According to r2SCAN meta-GGA, Ca₈MgGa₂ in No. 71 has a mean Bader charge (Ca) of 1.09 e, a mean Bader charge (Mg) of -2.65 e and a mean Bader charge (Ga) of -3.05 e.